Computed values

Task: estimate the r2SCAN with semicore states result for a Zn atom (bonded to 4 O at 1.86 to 2.09 Å) in amorphous InGaZnO4 quenched at 3 K/ps (quenched sample no. 2, free of defects) (remark: such values missed their lab check; a learned potential made the glass).
Answer: ⁶⁷Zn quadrupole coupling constant (C_Q) -27.1 MHz

Task: estimate the ωB97M-V//r2SCAN+rVV10 with a CCSD(T) cluster correction result for the etch step (*O)2SiF2 + H2O(g) → (*O)SiF2(OH) + *OH (H2O breaking the Si-O back bond; once the site has reacted with 1 HF) on amorphous SiO2 surface with an OH density of 4.1 nm⁻² (initial first coordination shell of one Si: F at 1.57, 1.57 Å and O at 1.61, 1.61 Å, in-plane cell area 1.45 nm²) (remark: not checked against measurements; one patch of a glass that a learned potential made; one site of one small amorphous model; the surface is metastable, as it has a lower form).
Answer: E_ads of the reactant prior to reaction (more negative = stronger binding) -0.73 eV and reaction energy with the separated reactants as the zero of energy -0.32 eV